First-principles data

| Compound | Symmetry | Case | Method | Remark | Result |
|---|---|---|---|---|---|
| niobium ditelluride (NbTe2) | R-3c, no. 167 | - | rev-vdW-DF2 | - | net moment 0.00 μB per atom |
| FeTaO4 | P2/c | (011) surface | DFT-r2SCAN | - | surface energy 1.08 J/m² |
| AlSiCN(10-11) slab | P3m1, no. 156 | - | DFT-r2SCAN | may be polar | surface energy 3.26 J/m² |
| In5As3P2 | C2 | - | DFT-r2SCAN | - | density 5.23 g/cm³; energy above competing phases 3 meV/atom; cohesive energy 3.12 eV/atom |
| Y2NiAg2 | I4/mmm | (001) surface, sites: 2 | RPA, on RPBE's structures | - | adsorption energy of CO in the RPA -0.21 eV; adsorption energy of H less that of CO in the RPA 0.18 eV |
| CaMnC | P4/mmm, no. 123 | - | DFT-r2SCAN | - | net moment 0.00 μB per atom |
| TiWC2(10-11) slab | P6_3/mmc, no. 194 | - | DFT-r2SCAN | - | surface energy 3.18 J/m² |
| G-type lanthanum disilicate | - | - | DFT-r2SCAN | - | theoretical band gap 5.54 eV |